Calculated properties

r2SCAN meta-GGA run on SnInNi (F-43m, no. 216) finished: C44 = 42.23 GPa, ν (Hill average) = 0.298, longitudinal wave velocity of the polycrystalline aggregate = 4.351 km/s, S-wave velocity of the polycrystalline material = 2.333 km/s, elastic-constant Debye temperature T_D = 287.7 K
HSE06 hybrid DFT run on YSi3 (I4/mmm, no. 139) finished: B_0 = 95 GPa
DFT (PBEsol) run on Y2Cr2C3 (C2/m) finished: B_0 = 168 GPa
r²SCAN+D3(BJ) run on C14H4Br6N4 (P-1) (remark: doubtful) finished: harmonic mean of the directional hole effective masses = 2.207 m₀
DFT (PBEsol) run on CuTi2Hf (P4/mmm, no. 123) finished: elastic-constant Debye temperature T_D = 327.7 K
TPSS run on RhB2 (Pmmn, no. 59) finished: average DOS within approximately ±0.2 eV of the Fermi level = 0.474 states/eV per atom
DFT (PBEsol) run on PtCoTi6 (I4/mmm, no. 139), -1% biaxial strain in the (001) plane finished: ΔE vs. the undeformed cell = 1.845 meV atom⁻¹, mean in-plane stress σ_∥ (positive = tensile) = -1.961 GPa
r2SCAN meta-GGA run on Yb2O2S (P-3m1, no. 164), at 6 GPa finished: electron effective mass = 0.64 m₀
MS1 run on V3Nb (P4/nmm, no. 129) finished: cell volume per atom = 14 Å³ per atom
r2SCAN meta-GGA run on Ag3BrI2 (Imm2, no. 44) finished: E_f = -0.5 eV atom⁻¹
HSE06 hybrid DFT run on MgAl2Se4 (P-42m), P-42m order finished: a = 5.454 Å, c-axis length = 5.946 Å, calculated density = 3.700 g/cm³, average distance from each atom to its closest neighbor = 2.431 Å
DFT (PBEsol) run on AuSr2LiO4 (P4/mmm, no. 123) finished: lowest optical-branch frequency at the BZ center (negative for an imaginary mode) = 99.49 cm^-1
GW (G0W0 from PBE) run on GaAlPAs (P3m1), +3% biaxial strain in the (0001) plane finished: calculated bandgap = 1.3 eV
MS-B86bl run on TlZn2Nb (P4/mmm, no. 123) finished: E_f = 0.1 eV atom⁻¹
DFT (PBEsol) run on Zn2Ni4Sc3 (C2/m, no. 12), on the lattice of Sc3Pd4Zn2 finished: B_0 = 50 GPa
MACE-MPA-0 (machine-learned potential) run on AlInS3 (R3c, no. 161) finished: VRH shear modulus G = 31.63 GPa, Young's modulus (Voigt–Reuss–Hill average) = 83.92 GPa, C11 = 136.7 GPa, C12 = 69.39 GPa, C13 = 47.99 GPa, C33 = 125.8 GPa
r2SCAN meta-GGA run on R-Nb2O5, +2% biaxial strain in the (010) plane finished: electron effective mass = 0.74 m₀; vs expt.: unstrained Nb2O5 (phase not stated): electron mass 3 m_e (density-of-states)
SevenNet-l3i5 (machine-learned potential) run on ScInN2 (P3m1, no. 156) finished: B_0 = 133 GPa
SCAN+rVV10 run on Hf4Zr2InBi2 (Amm2) finished: average DOS within approximately ±0.2 eV of the Fermi level = 0.363 states/eV per atom
SevenNet-l3i5 (machine-learned potential) run on NiSr2O4 (Fd-3m, no. 227) finished: B_0 = 92 GPa
DFT (PBEsol) run on GaIrTiSr (F-43m, no. 216) (remark: doubtful) finished: electron effective mass = 0.92 m₀
r²SCAN+D3(BJ) run on Ge6H22N2O6P2 (P21/c, no. 14) finished: mean distance d_avg of the 2 nearest atoms from the Ge site = 1.522 Å
DFT (PBEsol) run on In3NAsSb (Cm, no. 8), Cm order with 67% unlike pairs finished: cell volume per atom = 25 Å³ per atom
PET-OMAD-S (machine-learned potential) run on Zn2CuRu (R-3m, no. 166) finished: VRH shear modulus G = 54.14 GPa, Young's modulus (Voigt–Reuss–Hill average) = 146.1 GPa, ΔE (vs. P4/mmm phase) = 124.2 meV atom⁻¹, ν (Hill average) = 0.349, longitudinal wave velocity of the polycrystalline aggregate = 4.967 km/s, S-wave velocity of the polycrystalline material = 2.390 km/s
DFT (PBEsol) run on MnGa6 (Cmcm) finished: E_f = -0.1 eV atom⁻¹
optPBE-vdW run on C6H5BrN2 (P-1, no. 2), at 4 GPa (remark: doubtful) finished: electron effective mass = 1.81 m₀
SevenNet-0+D3(BJ) (machine-learned potential) run on Be2CuScTe4 (Ama2) finished: cell volume per atom = 26 Å³ per atom
HSE06 hybrid DFT run on NaIBr (Cm, no. 8) (remark: doubtful: it includes the strain energy of another functional's geometry) finished: E_f = -1.0 eV atom⁻¹
DFT (PBEsol) run on Pd2Ag2Ba2Sb3 (I-4m2, no. 119) finished: lowest optical-branch frequency at the BZ center (negative for an imaginary mode) = 45.69 cm^-1
r2SCAN meta-GGA run on Ir3B2 (Imma, no. 74) finished: cell volume per atom = 12 Å³ per atom
MACE-MPA-0 (machine-learned potential) run on WMnCaO6 (P312, no. 149) finished: B_0 = 101 GPa
DFT (PBEsol) run on Co2Zr2Hf3 (C2/m, no. 12) finished: average DOS within approximately ±0.2 eV of the Fermi level = 1.118 states/eV per atom